Computed values

At the r²SCAN level, thortveitite (scandium pyrosilicate) shows a magnetic moment of 0.00 μB/atom.
According to HSE06, MnScN2 in I41/amd has a magnetic moment of 0.00 μB/atom.
At the r²SCAN level, vanadium diantimonide (VSb$_{2}$) in #140 shows a magnetic moment of 0.00 μB/atom.
According to r²SCAN, CaRuSiSe$_{5}$ in #19 has a magnetic moment of 0.00 μB/atom.
At the r²SCAN level, TaCuSi in #62 shows a magnetic moment of 0.00 μB/atom.
At the r²SCAN level, SnP$_{2}$S$_{6}$ in #146 shows a magnetic moment of 0.00 μB/atom.
According to r²SCAN+rVV10, Si3As2S3 in P21/c has a magnetic moment of 0.00 μB/atom.
According to HSE06+D3, BiSb$_{2}$S$_{5}$ in #12 has a magnetic moment of 0.00 μB/atom.
According to HSE06, BaSrTc2O6 in I4/mmm has a magnetic moment of 0.00 μB/atom.
According to r²SCAN+rVV10, YSiF7 in Pmmn has a magnetic moment of 0.00 μB/atom.
At the r²SCAN level, SrRh$_{2}$Se$_{4}$ in #166 shows a magnetic moment of 0.00 μB/atom.
According to r²SCAN+rVV10, Tl4Os3TaO12 in C2 has a magnetic moment of 0.00 μB/atom.
At the r²SCAN+rVV10 level, Ga$_{2}$TeSe$_{2}$ in #109 shows a magnetic moment of 0.00 μB/atom.
At the r²SCAN level, Ni$_{2}$Cu in #164 shows a magnetic moment of 0.42 μB/atom.
According to r²SCAN+rVV10, GeIr$_{2}$O$_{7}$ in #15 has a magnetic moment of 0.00 μB/atom.
At the GGA-PBEsol level, MgBe$_{2}$N$_{2}$ in #164 shows a magnetic moment of 0.00 μB/atom.